DFT results

[PBEsol] Ti₃IrN (space group Cmcm, orthorhombic): calculated density = 8.84 g cm⁻³, formation energy with respect to competing phases = -13 meV atom⁻¹, electronic density of states at the Fermi level N(E_F) = 0.44 per eV per atom